DFT results

r²SCAN+D4 gives Ag2AsSe3 [No. 44] a formation enthalpy of -0.09 eV/atom.
HSE06@PBE predicts that a sheet of stibnite Sb2S3 [Pnma] (2 layers) has a calculated band gap of 1.94 eV. When bulk Sb2S3 (Pnma) is measured, the band gap is 1.62 eV.
optB86b-vdW predicts that the neutral palladium vacancy (next to 4 Mg, 6 Pd and 4 Sc) in MgSc2Pd3 [No. 123] (supercell of 24 atoms) has a DOS within ~0.4 eV of EF of 0.578 states/eV per atom.
SevenNet-l3i5 (machine-learned potential) gives AgAuAl2O4 [C2/m] a transverse acoustic velocity vT in polycrystalline form of 2.856 km/s and a ΘD (elastic) of 422.1 K.
DFT (r2SCAN) predicts that ZrTi2VN4(11-20) [No. 166] (slab thickness = 7.5 Å) has a surface energy γ of 2.63 J/m^2.
DFT (r2SCAN) gives BaCu2Si(10-10) [No. 194] (slab thickness = 7.2 Å) (remark: doubtful) a DOS within ~0.2 eV of EF of 0.272 states/eV per atom.
DFT (r2SCAN) predicts that Ti2AgAl3 [No. 12] has a unit cell dimension a of 3.955 Å, a b of 12.42 Å and a c of 3.920 Å.
hybrid DFT (HSE06) predicts that Cd substituting for Ta in C15 TaV2 [Fd-3m] (1 in 8) has a DOS within ~0.4 eV of EF of 0.634 states/eV per atom.